r2SCAN+rVV10 gives a surface Zn atom (bonded to 3 O, and to C and Zn of the adsorbate; 1.2 Å below the adsorbate-free surface's top heavy atom) beside intact adsorbed ZnEt2 on hydroxylated (0001) surface of wurtzite ZnO with 5.6 bridging OH groups per nm² (adsorption density 0.92 nm⁻²) (remark: the slab has an unscreened polarization field; at best metastable, as a reacted form is lower; a bond of the surface opens) a shortest bond length Zn-O of 1.98 Å, a longest bond length Zn-O of 1.99 Å, a bond length Zn-C (to the adsorbate) of 2.25 Å and a bond length Zn-Zn (to the adsorbate) of 2.60 Å.